Calculated properties

Formula  Symmetry  experiment  Method  Result
spherocobaltite (CoCO3)  -  density 4.2 g/cm³  r2SCAN+rVV10  crystal density 4.32 g/cm³; formation energy with respect to competing phases -77 meV/atom; E_coh 5.68 eV/atom
Mn4Ni4As3P  P-43m  -  r²SCAN  largest atomic magnetic moment 3.81 μB; Js 1.08 T; magnitude of the spin polarization at the Fermi level 92 %; energy advantage of parallel spin alignment over the best alternative arrangement 146 meV per magnetic atom